DFT results

| Formula | Symmetry | Case | Theory | Remark | Formation energy [eV per atom] | experiment |
|---|---|---|---|---|---|---|
| Cu2Te | Cmcm | - | PBE | - | 0.10 | Cu2Te (phase not stated): formation enthalpy -10 kcal/mol (298 K) |
| Y2GaAlN4 | Imma | Imma order with 46% unlike pairs | PBEsol | - | -1.15 | - |
| Cd4 O5 Zn1 | I4/mmm, no. 139 | - | MACE-MPA-0 (machine-learned potential) | - | -1.17 | - |
| Ag1 W1 | Cmmm, no. 65 | - | vdW-DF2 | - | 0.67 | - |
| Bi1 In1 Rh2 Sm1 | I4mm, no. 107 | - | r2SCAN | doubtful: it includes the strain energy of another functional's geometry | -0.49 | - |
| SnTiO2S | P4/mmm | - | SevenNet-0 (machine-learned potential) | - | -1.69 | - |
| KLaWO4 | I4mm | - | PBE | - | -2.32 | - |
| Ga1 La1 Se3 | R-3c, no. 167 | - | PET-OMAD-S (machine-learned potential) | - | -1.03 | - |
| P1 Sb1 Sn1 Zn1 | Pmm2, no. 25 | - | MACE-MPA-0 (machine-learned potential) | - | -0.09 | - |
| Hf2 O10 Zr3 | R-3m, no. 166 | - | PBE | - | -3.42 | - |
| TaSiC2 | P3m1 | P3m1 order with 25% unlike pairs | TPSS | doubtful: it includes the strain energy of another functional's geometry | -0.05 | - |
| Mo1 Re1 Se4 | P-6m2, no. 187 | - | r2SCAN | doubtful: it includes the strain energy of another functional's geometry | -0.42 | - |
| Ag3 Cl4 Cu1 | R-3m, no. 166 | - | PET-OMAD-S (machine-learned potential) | - | -0.37 | - |
| wurtzite GaN | P63mc | - | LDA | - | -0.79 | formation enthalpy -37.7 kcal/mol (standard heat of formation extracted from N2 equilibrium pressure curve, equilibrium N2 pressure) |
| Ga1 In2 P3 | P3m1, no. 156 | - | r2SCAN | - | -0.39 | - |
| Ge2 Hf1 O8 Zr1 | I-4m2, no. 119 | - | PBE | - | -2.54 | - |